DFT results

At the HSE06 level, Te on O's site in monoclinic ZrO2 (P21/c) (on the O site with 4 Zr neighbours at a mean 2.21 Å, net spin 1 μB at charge +3 and 0 μB at charge +2, in a metastable form at charge +2) (remark: it has rearranged away from the named sites; one charge is never the lowest (negative U)) shows a mass-weighted lattice relaxation ΔQ between the +3 and +2 charge states of 3.31 amu^½ Å and a maximum ionic displacement between the +3 and +2 charge states of 0.26 angstrom.
At the r2SCAN+rVV10 level, Ru in an interstitial position (Ru_i) in ordered In0.75Al0.25As (P-43m) (atomically ordered alloy) (remark: the spin is unsure; a lower state may be missing) shows a number of unpaired electrons in the +2 charge state of 0.0, a number of unpaired electrons in the +1 charge state of 1, a number of unpaired electrons in the 0 charge state of 2, a m_loc(Ru), q = +1, PAW-sphere projection of 0.80 μB and a m_loc(Ru), q = 0, PAW-sphere projection of 1.52 μB.
According to r2SCAN+rVV10, the reaction Mg(C5H5)2(g) + H* → MgC5H5* + C5H6(g) (exchange with a surface group; the molecule's C atom bonds to the surface group's H atom, and the rest of the molecule stays on the surface) at a surface N atom on H-covered GaN(000-1) (H on three top atoms in four, 1.05 nm² cell) (remark: not checked against measurements; includes a rearrangement after desorption) has a desorption energy of the gas-phase product of -0.29 eV.
At the HSE06 level, C_i in an amorphous-SiO2 stack bounded by Ru(0001) electrodes, with 1.1 more O atoms per nm² (interface #1, 1.0 Å from the electrode's outermost atomic layer, 10.5×10¹³/cm²) (remark: one site in one model; run without spin) shows a change in the electrode's Bader electron count caused by the defect of -0.62 and a net Bader charge of the C atom of -0.65 e.
According to r²SCAN, substitutional Ce (CeC) in diamond (C) (charge state q = 0) has a diagonal element of the isotropic on-site force-constant matrix of Ce of 33.7 eV/Å².
According to r2SCAN+rVV10, vacant O site near the junction of Si4O5N2 with the (001) surface of Si (4.7 Å into the amorphous Si4O5N2 from interface 1, total charge 0, reaction: among the atoms of Si-Si + a free H atom, a step that forms Si-H) (remark: one path at one site in one model; a more direct path may be much lower; a doubtful saddle; no saddle lies above both ends; more than one step, with one saddle converged; not checked against measurements) has a reverse barrier of 2.95 eV.
At the r²SCAN level, an In atom (bonded to 5 O; to 6 O without the defect; 2.60 Å from the defect) at an O vacancy holding one H (charge +1; as H on metal; the missing O was bonded to 3 In and 1 Ga; nearest metals In at 2.1 Å, Ga at 2.1 Å, In at 2.4 Å, In at 2.6 Å and In at 3.3 Å) in amorphous In-Ga oxide (In:Ga = 2:1) (remark: not checked against measurements; a learned potential made the glass; without the cell's charged background, about 0.2 eV higher per unit of positive charge; with the core hole its sign may differ) shows an In 1s binding energy shift in the initial-state approximation, relative to the In mean in the pristine film of 0.19 eV and a change in the atom's initial-state In 1s binding energy on introducing the defect of -0.03 eV.
According to CCSD(T)//ωB97X-D3(BJ), gaseous InH2(OMe) (name: dihydrido(methoxo)indium) (remark: not checked against measurements) has an ionisation energy (vertical) of 9.72 eV, an adiabatic ionisation potential (AIP) of 8.91 eV, a vertical electron affinity of 0.12 eV, an EA_adiab of 0.68 eV and a VDE of the anion of 1.49 eV.
According to r2SCAN+rVV10, I-adsorbed Ir(111) (θ = 1.3 I/nm², initially adsorbate-free surface) (A = 0.76 nm² per surface cell) has a q_Ir from Bader analysis before modification, averaged over surface Ir that will bond to 1 added I of -0.07 e, a mean Bader charge of surface Ir bonded to 1 added I, after modification of -0.06 e, a dbb(Ir–Ir), mean over intact back bonds, before modification, surface Ir bonded to 1 added I of 2.699 angstrom and an average length of the unbroken Ir–Ir back bonds after surface modification, for surface Ir atoms with 1 added I attached of 2.726 angstrom.
According to ωB97X-D3(BJ), gaseous ScCl2(SH)⁺ (doublet, cation of: dichloro(sulfanyl)scandium) has a q_Hirshfeld(Sc) of 0.84 e, a Hirshfeld charge per Cl atom of -0.12 e, a Hirshfeld (stockholder) charge of the sulphanyl (SH) ligand of 0.40 e, a Hirshfeld spin density on Sc of 0.02, a Hirshfeld spin on each Cl of 0.02 and a Hirshfeld spin population on the sulfanyl ligand of 0.94.
According to harmonic transition-state theory on RPBE//rev-vdW-DF2, the reaction Mo(CH2CHCH2)Cp(CO)2* → Mo(CH2CHCH2)(CO)2* + (Cp)* on Mo(110) precovered with 4.6 H per nm² (lateral cell area: 1.75 nm²) (remark: a bond is so stretched that an adsorbate may be little more than its pieces; an adsorbed state may be short-lived; may be too fast, as any rise to the separated fragments isn't counted; DFT didn't follow the whole path) has a decadic logarithm of the forward rate coefficient in s⁻¹ at 200 °C of -9.0, a decadic logarithm of the forward rate coefficient in s⁻¹ at 300 °C of -5.2 and a decadic logarithm of the forward rate coefficient in s⁻¹ at 400 °C of -2.4.
At the LDA level, 4H-type SmScO3 (no external stress) (remark: not checked against measurements; the 4H hexagonal cell's phonons weren't tested) shows an energy difference ΔE relative to the perovskite structure of 631.3 meV per formula unit.
According to RPBE on rescaled rev-vdW-DF2 geometries, P in place of one Ti atom 1.3 Å below the Al-terminated Al3Ti(110) surface (P relaxes off the site) (remark: the same calculation in rev-vdW-DF2 missed its lab check on pure metals) has a reaction energy of P-for-Ti substitution by PH3 gas, with 3/2 H2(g) and solid Ti as by-products of 1.97 eV and a ΔE_seg (this site minus the equivalent site at 4.0 Å depth) of 0.14 eV.
According to r2SCAN+rVV10//rev-vdW-DF2, the RuCl2* + H* → RuCl* + HCl* step on the (0001) surface of Ru (remark: the same calculation in rev-vdW-DF2 missed its lab check; only an estimate, as no saddle converged) has an activation energy relative to the separately adsorbed reactants of 2.06 eV.
According to rev-vdW-DF2, one adsorbed Rh atom on the bare (110) surface of NiAl (remark: the same calculation in r2SCAN+rVV10 missed its lab check on metal adatoms) has an adatom binding energy relative to the free atom (negative = bound) of -4.983 eV.
According to rev-vdW-DF2//r2SCAN+rVV10, the etch step (*Si)3SiH + HF(g) + HF(g) → (*Si)3SiF + HF(g) + H2(g) (HF replacing H, with a second HF as the proton's relay) on Si(111), with one H on each top Si atom (1.15 nm² cell) (remark: r2SCAN+rVV10 missed its lab check on barriers) has an energy barrier from the adsorbed state of 1.17 eV, a saddle-point energy relative to the separated reactants of 0.71 eV and a reverse activation barrier relative to the adsorbed products of 2.01 eV.
At the scalar-relativistic CCSD(T) level, an isolated pair of neutral Se and Y atoms (lowest electronic state found, head-on collision, by centre-of-mass energy) (remark: not checked against measurements) shows a closest-approach distance at 1000 eV of 0.622 angstrom and a closest-approach distance at 3000 eV of 0.4413 angstrom.
At the LAK + Boltzmann transport with a constant relaxation time level, SnAu2Sc2 (P4/mbm) (after r2SCAN structural relaxation) (remark: the same calculation in r2SCAN missed its lab check on Hall coefficients for a constant mean free path; so anisotropic that a polycrystal's value can lie far from the mean) shows an ordinary Hall coefficient for B ∥ a and ωcτ ≪ 1 at 295 K (RH < 0 for electrons) of -1.25 ×10⁻¹⁰ m³/C, a low-field ordinary RH (295 K, H ∥ c) of 4.35 ×10⁻¹⁰ m³/C and a directional mean of the ordinary Hall coefficient for ωcτ ≪ 1 at 295 K (RH < 0 for electrons) of 0.613 ×10⁻¹⁰ m³/C.
According to HSE06, interstitial H near the interface of SiO2 on Si(110) (0.1 Å into the Si from interface 2, bonded to 2 Si at charge +1, bonded to 1 Si at charge -1) (remark: one site in one model) has a total spin magnetisation in charge state -1 of 0.00 μB, a length of the shortest bond formed by the H atom, with Si, charge state -1 of 1.521 angstrom and an IAO charge of the H atom, charge state -1 of -0.17 e.
At the HSE06 on r2SCAN geometries level, an ordered alloy formed by replacing 1 out of every 8 N atoms with As in AlN (P6_3mc) (wurtzite phase, neutral Al8N7As cell with P3m1 symmetry, under uniaxial tensile stress in the [0001] direction) (remark: not checked against measurements; earlier instabilities weren't tested) shows an ideal tensile strength estimated at the r2SCAN peak strain of 27.6 GPa.
According to scalar-relativistic r2SCAN, an isolated pair of neutral Kr and Sn atoms (lowest electronic state found, positive if the Sn end is positive) has a dipole moment with the atoms 1.3 Å apart of -4.83 D, a dipole moment with the atoms 1.4 Å apart of -5.03 D, a dipole moment with the atoms 1.5 Å apart of -5.11 D, a dipole moment with the atoms 1.6 Å apart of -5.09 D, a dipole moment with the atoms 1.8 Å apart of -4.79 D and a dipole moment with the atoms 2 Å apart of -4.26 D.
At the rev-vdW-DF2 level, V_Zr in free-standing monolayer 1T-ZrS2 (remark: such values missed their lab check) shows a transition level (+2/0) above Ev of -0.08 eV, a transition level (+2/0) below Ec of 1.21 eV, an ε(+2/0) vs. vacuum of -6.67 eV, a transition level (0/-2) above Ev of 1.02 eV, a transition level (0/-2) below Ec of 0.11 eV and an ε(0/-2) vs. vacuum of -5.57 eV.
At the r2SCAN+rVV10 level, wurtzite Al0.67Sc0.33N with Mg on 4.17% of the cation sites and Hf on 4.17% of the cation sites (stress-free, one quasi-random Al28Sc16Hf2Mg2N48 cell) shows an effective number of nearest neighbors of Al of 4.0, an average first-shell bond length of Al of 1.909 angstrom, an effective number of nearest neighbors of Sc of 4.0, an average first-shell bond length of Sc of 2.078 angstrom, an effective number of nearest neighbors of Hf of 4.0 and an average first-shell bond length of Hf of 2.054 angstrom.
According to transition-state theory on r2SCAN+rVV10, pentakis(dimethylamido)tantalum adsorbed on a full inhibitor layer of bis(dimethylamino)dimethylsilane (bound by SiMe2(NMe2)2 → SiC4H12N* + C2H6N*; 1.3 per nm²), less one molecule per cell, on bare W(110) (1.48 nm² cell, gas at 10 Pa) (remark: not checked against measurements; with estimated vibrations) has a lg θeq for molecular adsorption at 250 °C, with no reactions considered of -4.8.
According to ωB97M-V//ωB97X-D3(BJ), the gas-phase dissociative electron attachment e⁻ + Te(OH)(OiPr) → Te(OiPr) + OH⁻ (remark: not checked against measurements) has a 0 K thermochemical limit for the reaction of 1.12 eV.
At the rev-vdW-DF2 level, SiH2I2(ads) → SiH2I(ads) + I(ads) on Si-terminated NbSi2(10-12) (remark: this method missed its lab check; an adsorbate has partly split; it probably has a faster way to split) shows a forward activation barrier from the adsorbed reactant of 0.02 eV.
At the TASK level, a single nitrogen vacancy near the interface of fully strained Al0.25Ga0.75N on (0001)-oriented GaN (d = 0.9 Å from interface 2 into GaN, (000-1) N-face of GaN abutting Al0.25Ga0.75N, NN: 1 Al + 3 Ga) (remark: one site in one model; the same calculation in HSE06 missed its lab check) shows a disproportionation energy U_eff for 2 D^q → D^(q+1) + D^(q−1), q = +2 of -0.32 eV, a disproportionation energy U_eff for 2 D^q → D^(q+1) + D^(q−1), q = +1 of 2.88 eV and a disproportionation energy U_eff for 2 D^q → D^(q+1) + D^(q−1), q = 0 of 0.16 eV.
According to r2SCAN + Boltzmann transport with a constant relaxation time, Zintl phase TlNa (after r2SCAN structural relaxation) (remark: this method missed its lab check on Hall coefficients for a constant mean free path; the lattice has imaginary phonons at 295 K in one or more functionals) has an ordinary RH (295 K, B → 0) of -3.21 ×10⁻¹⁰ m³/C.
According to r2SCAN+rVV10, MgCp2 adsorbed on bare rutile SnO2(110) (not dissociated, surface concentration 0.78E14 cm-2) (remark: partly dissociated, with a bond stretched by over 18%) has a shortest adsorbate–surface C–Sn distance of 2.39 angstrom, a shortest adsorbate–surface Mg–O distance of 1.93 angstrom, a maximum change in Mg–C bond length upon adsorption of 1.740 angstrom, a maximum adsorption-induced C–C bond length change of 0.062 angstrom and a maximum change in C–H bond length upon adsorption of 0.018 angstrom.
According to r²SCAN, an isolated 0.99 nm thick (001) slab of Ru2Si (Pnma) (16 atomic layers thick, Si surface and Ru subsurface layers on each side, 0.24 Å apart before relaxation) (remark: this method missed its lab check on elements' work functions) has an electron work function of 4.53 eV.
At the ωB97X-D3(BJ) level, gaseous MoCl2Br3⁺ (singlet, cation of: tribromodichloromolybdenum) (remark: a ground state's spin is unsure) shows a centre-to-ligand Mo–Cl distance of 2.215 angstrom, a distance from the Mo centre to the nearest ligand Br atom of 2.271 angstrom, a longest center-to-ligand Mo–Br distance of 2.358 angstrom, a smallest Br–Mo–Br bond angle of 86 degrees, a largest ∠Br–Mo–Br of 105 degrees and a Br-Mo-Cl bond angle (min.) of 86 degrees.
At the r2SCAN+rVV10 level, wurtzite GaN co-doped with Li (8.33% of cation sites) and Si (16.7% of cation sites) (cell and ions relaxed to zero stress, single Ga36Si8Li4N48 SQS cell) shows a mean Z*⊥(N), perpendicular to c of -2.59 e and an average Born effective charge of N along the c axis of -2.69 e.